Calculated properties

vdW-DF-cx predicts that a substitutional Y impurity at the Te site (Y_Te) in β-tellurium(VI) oxide (substituted fraction x = 1/8) (remark: doubtful: it includes the strain energy of another functional's geometry) has a substitutional energy of -1.6 eV.
HSE gives a substitutional As impurity at the Te site (As_Te) (next to 3 Sc) in Sc₂GeSb₂Te₇ (P3̄m1) (substituted fraction x = 1/21) (remark: doubtful: it includes the strain energy of another functional's geometry) a substitutional energy of 1.5 eV.
LDA predicts that a substitutional Sn impurity at the Al site (Sn_Al) in Ti₃AlC (R3̄m) (substituted fraction x = 1/7) (remark: doubtful: it includes the strain energy of another functional's geometry) has a substitutional energy of -0.2 eV.
HSE gives a substitutional Mo impurity at the Zr site (Mo_Zr) in ZrPdAg (P4/nmm) (substituted fraction x = 1/8) (remark: doubtful: it includes the strain energy of another functional's geometry) a substitutional energy of 1.2 eV.
LDA gives a substitutional Al impurity at the Sn site (Al_Sn) in Cu₂CdSnS₃Se (Cm) (substituted fraction x = 1/4) (remark: doubtful: it includes the strain energy of another functional's geometry) a substitutional energy of -1.5 eV.
r²SCAN gives a substitutional Ag impurity at the Pd site (Ag_Pd) (4-fold site) in Ba₂YPd₃Sb₄ (C222) (substituted fraction x = 1/9) a substitutional energy of 0.3 eV.
SCAN+rVV10 predicts that a substitutional Sn impurity at the Ga site (Sn_Ga) in AuGa₂ (I4/mmm) ((001)-oriented, in-plane biaxial strain of -1%, 1 of 16 sites doped) (remark: doubtful: it includes the strain energy of another functional's geometry) has a substitutional energy of 0.3 eV.
r²SCAN predicts that a substitutional Pt impurity at the Ru site (Pt_Ru) (next to 3 Sb and 6 U) in URuSb (P6̄2m) (substituted fraction x = 1/9) (remark: doubtful: it includes the strain energy of another functional's geometry) has a substitutional energy of -0.8 eV.
r2SCAN+rVV10 predicts that a substitutional Co impurity at the Ir site (Co_Ir) in SrCaIr₂Si₂ (P4mm) (substituted fraction x = 1/8) (remark: doubtful: it includes the strain energy of another functional's geometry) has a substitutional energy of 1.1 eV.
r2SCAN+rVV10 gives a substitutional Si impurity at the Ge site (Si_Ge) in Na₂Ga₂GeS₆ (Fdd2) (substituted fraction x = 1/4) (remark: doubtful: it includes the strain energy of another functional's geometry) a substitutional energy of -1.1 eV.
PET-MAD-S 1.6 (machine-learned potential) predicts that a substitutional Br impurity at the At site (Br_At) in francium astatide (Pm3̄m) (substituted fraction x = 1/16) has a substitutional energy of -0.7 eV.
PET-OMat-S (machine-learned potential) gives a substitutional Pt impurity at the Cu site (Pt_Cu) (site 3 of 3) in PdCu₆ (R3̄m) (substituted fraction x = 1/24) a substitutional energy of -0.5 eV.
r²SCAN predicts that a substitutional Pt impurity at the Mn site (Pt_Mn) in Ba₃Mn₂WO₉ (P3̄m1) (substituted fraction x = 1/4) has a substitutional energy of 4.5 eV.
GGA-PBEsol predicts that Ru substituting for Ta in M'-YTaO4 (P2/c) (1 in 4) has a substitutional energy of 7.8 eV.
r²SCAN gives F substituting for C in rock-salt HfC (Fm-3m) (1 in 16) (remark: doubtful) a substitutional energy of -3.0 eV.
HSE gives a substitutional Bi impurity at the As site (Bi_As) (next to 6 Nb) in TaNbCAs (P6̄m2) (substituted fraction x = 1/8) a substitutional energy of 2.5 eV.